Simulation summary

Formula & Symmetry & System & Functional & Calculated band gap [eV] \\
\hline
TaNbP$_{2}$ & #187 & under 16 GPa pressure & DFT-r2SCAN & 0.00 \\
Pt$_{2}$SbAs & #187 & -1% (0001) biaxial strain & DFT-PBEsol & 0.00 \\
Li$_{2}$NbBiO$_{6}$ & #146 & - & GLLB-SC & 3.38 \\
HfTi$_{2}$O$_{6}$ & #5 & - & DFT-HSE06 & 5.50 \\